ferroelectric orthorhombic hafnia, complex formed by an O self-interstitial and an O self-interstitial, charge +1, spin 1/2, about C1 symmetry, nucleus: Hf with 8 O at 1.99 to 2.28 Å, 2.97 Å from the atom with the most spin / r2SCAN on HSE06 geometries (remark: this charge is never the stable one; the electron may be partly the host's own; the isotropic part lacks core polarization) / isotropic ¹⁷⁷Hf hyperfine coupling a 9.38 MHz / axial ¹⁷⁷Hf hyperfine coupling b (A∥ = a + 2b) 1.72 MHz
tetragonal hafnium orthosilicate (HfSiO$_4$) [I4$_1$/amd], complex formed by a Ti-for-Hf substitution and an Y-for-Hf substitution, charge 0, spin 1/2, about C1 symmetry, nucleus: Hf with 8 O at 2.08 to 2.69 Å, 4.74 Å from the atom with the most spin / PBEsol on HSE06 geometries (remark: the isotropic part lacks core polarization) / isotropic ¹⁷⁷Hf hyperfine coupling a -4.42 MHz / axial ¹⁷⁷Hf hyperfine coupling b (A∥ = a + 2b) 0.73 MHz